Crystal & Space group & Functional & V/N [A^3/atom] \\
\hline
ordered BaPd$_3$Sb$_{0.5}$As$_{0.5}$ & R$\bar{3}$m, No. 166 & r²SCAN & 23.0 \\
C$_{14}$H$_{15}$N$_5$S$_2$ & P$\bar{1}$, No. 2 & r2SCAN+rVV10 & 10.0 \\
AgPd$_2$Sr & R$\bar{3}$m, No. 166 & r²SCAN & 20.2 \\
URhGe (uranium rhodium germanium) & Pnma, No. 62 & r²SCAN & 19.0 \\